Compound	Symmetry	Functional	Result
Pd8Sn2Se	C2/m	r²SCAN	resistivity times mean free path along worst axis 36.1 ×10⁻¹⁶ Ω m²
Sc2MnRh5B2	P4/mbm	r²SCAN	resistivity times mean free path along worst axis 41.5 ×10⁻¹⁶ Ω m²; spin polarisation of current 44 %
rhombohedral Y2Fe17	R-3m	r²SCAN	resistivity times mean free path along worst axis 23.2 ×10⁻¹⁶ Ω m²; spin polarisation of current 78 %
Ag5Zn4Ga2	C2/m	r²SCAN	resistivity times mean free path along worst axis 13.0 ×10⁻¹⁶ Ω m²
Ca2Ni4RhAs3	P-4m2	r²SCAN	resistivity times mean free path along worst axis 80.9 ×10⁻¹⁶ Ω m²
Y2ScP3	I4/mmm	r²SCAN	resistivity times mean free path along worst axis 88.2 ×10⁻¹⁶ Ω m²
Zr4AuGa3	Pmm2	r²SCAN	resistivity times mean free path along worst axis 42.8 ×10⁻¹⁶ Ω m²
Ti2CoB2	P4/mbm	r²SCAN	resistivity times mean free path along worst axis 18.3 ×10⁻¹⁶ Ω m²; spin polarisation of current 53 %